single Cs atom on freestanding monolayer h-BN with a divacancy (where the atom settles on the sheet) was studied in r2SCAN+rVV10, where its Bader charge of Cs equals 0.87 e, its Hirshfeld moment of Cs equals 0.00 μB, its net spin moment equals 1 μB, its shortest Cs-N distance equals 2.90 Å and its shortest Cs-B distance equals 3.46 Å.